Calculated properties

With r2SCAN+SOC, we obtain for a neutral Nb-on-Mo antisite (NbMo) in Mo2 Nb1 W5 (I4/mmm) (cell size N<sub>atoms</sub> = 32) a DOS within ~0.4 eV of E<sub>F</sub> of 0.397 states/eV per atom.

Calculations on ordered PtGe<sub>0.5</sub>Si<sub>0.5</sub> (100) (Pmma) (4.9-Å-thick slab) with PBEsol yield a DOS within ~0.2 eV of E<sub>F</sub> of 0.187 states/eV per atom.

Calculations on the (100) surface of BaLaNiRuO6 (I-4) (11.1 Å film) with r²SCAN (remark: doubtful: two programs disagree under PBEsol) yield a net magnetic moment μ of 0.50 μ_B/atom.

Calculations on Sn2TiTe2Se4 (C2/m) with mBEEF yield a DOS within ~0.4 eV of E<sub>F</sub> of 0.515 states/eV per atom.

Calculations on a (010) film of Ba2InPbP (about 10 Å thick (on the ordered crystal's own axes), with Al for the outermost In) with r²SCAN yield a valence band maximum below the vacuum level of 3.14 eV.

With WC, we obtain for the (010) surface of TaNb2Mo3 (Amm2) (6.4 Å film) a work function Φ of 3.42 eV.

Calculations on Na1 Se2 Sm1 (R-3m) with optPBE-vdW (remark: doubtful: it includes the strain energy of another functional's geometry) yield a ΔH<sub>f</sub> of -1.61 eV per atom.

With r²SCAN, we obtain for Au3 Sb2 (R-3m) a DOS within ~0.4 eV of E<sub>F</sub> of 0.427 states/eV per atom.

Calculations on CaNiN (calcium nickel nitride) (P4<sub>2</sub>/mmc) with mBEEF yield a DOS within ~0.4 eV of E<sub>F</sub> of 0.472 states/eV per atom.

With PBEsol, we obtain for Co1 La2 O6 Rh1 (R-3) a minimum optical phonon frequency ω<sub>min</sub> at the Γ point (imaginary modes negative) of -25.44 1/cm.

With r²SCAN, we obtain for vanadium replacing Ti (site 1 of 3) in C6 Ti5 Zr1 (P-3m1) (x_V = 5%) a DOS within ~0.4 eV of E<sub>F</sub> of 0.162 states/eV per atom.

With BEEF-vdW, we obtain for C2 Cr1 Fe1 Na6 O14 Si2 (Pm) (remark: not the ground state; doubtful: it includes the strain energy of another functional's geometry) a mixing energy relative to Na<sub>3</sub>CrSiCO<sub>7</sub> and Na<sub>3</sub>FeSiCO<sub>7</sub> in the P21/m structure of 0.822 meV/atom.

With TM, we obtain for Sn replacing In (SnIn) in In1 Ir2 Sc1 (Fm-3m) (substitution level 1/8) a DOS within ~0.4 eV of E<sub>F</sub> of 0.456 states/eV per atom.

With PBE0, we obtain for ordered BaSe<sub>0.2</sub>S<sub>0.6</sub>Te<sub>0.2</sub> (Cm) a calculated VBM–CBM gap of 3.42 eV.

Calculations on Ag15 Pt19 Zn2 (Cm) (middle dopant–dopant configuration) with BEEF-vdW yield a DOS within ~0.4 eV of E<sub>F</sub> of 0.702 states/eV per atom.

With PBEsol, we obtain for As1 Ba2 O1 P1 Zn2 (010) (Cm) (4.0-Å-thick slab) a surface energy σ of 0.84 J/m^2.

Calculations on Pd replacing Al (PdAl) in CaF2-type platinum dialuminide (substitution level 1/16) with AM05 (remark: doubtful: it includes the strain energy of another functional's geometry) yield a substitutional energy of 1.02 eV.

Calculations on the (110) surface of NbRu3Co2Al4 (P4mm) (8.5 Å film) with HSE06 yield a calculated VBM–CBM gap of 0.00 eV.

With r²SCAN, we obtain for Ir3 Sc4 (0001) (R-3m) (7.3-Å-thick slab) a surface energy σ of 1.17 J/m^2.

With PBEsol, we obtain for the (010) surface of In2GeTe6 (C2/c) (13.4 Å film) an average nearest-neighbor distance ⟨d<sub>NN</sub>⟩ of 2.678 Å, a vertical distance between the film's topmost and bottommost nuclei of 13.23 Å and a minimum nearest-neighbour distance of 2.572 Å.

Calculations on N1 V2 Zn1 (10-10) (P6<sub>3</sub>/mmc) (9.9-Å-thick slab) with PBEsol yield a surface energy σ of 2.71 J/m^2.

Calculations on B4 Mn2 Mo1 (Immm) with HSE06 yield a net magnetic moment μ of 0.73 μ_B/atom.

With r2SCAN+rVV10, we obtain for Hf2 Se8 Sn1 V1 (P2/m) (remark: not the ground state) a net magnetic moment μ of 0.10 μ_B/atom.

With HSEsol, we obtain for S1 Sc1 Se1 (001) (C2/m) (15.1-Å-thick slab) a CBM depth below vacuum of 4.12 eV.